Q: What does rev-vdW-DF2 give for monoclinic CrMnP2S6 (C2) ((001) plane strained biaxially by +1.5%, remaining dimensions unchanged)?
A: The average distance from each atom to its closest neighbor is 2.164 angstrom, the shortest P nearest-neighbour distance is 2.081 angstrom and the maximum first-shell bond length around phosphorus is 2.198 angstrom.

Task: estimate the r²SCAN result for orthorhombic IrNbPtW (Pmm2) (cell parameters taken from WMoIrPt).
Answer: average distance from each atom to its closest neighbor 2.724 angstrom and average nearest-neighbor distance at the 12-coordinate Nb site 2.771 angstrom

Q: What does GGA-PBEsol give for orthorhombic GePd4Si (Pmn2_1) (cell parameters taken from Ni4GeSi)?
A: The average distance from each atom to its closest neighbor is 2.309 angstrom and the average nearest-neighbor distance at the 13-coordinate Pd site is 2.558 angstrom.

Task: estimate the GGA-PBE result for tetragonal Al2IrPt (P4/mmm) ((001) plane strained biaxially by +3%, remaining dimensions unchanged).
Answer: average distance from each atom to its closest neighbor 2.688 angstrom, shortest Al nearest-neighbour distance 2.665 angstrom and maximum first-shell bond length around aluminum 2.985 angstrom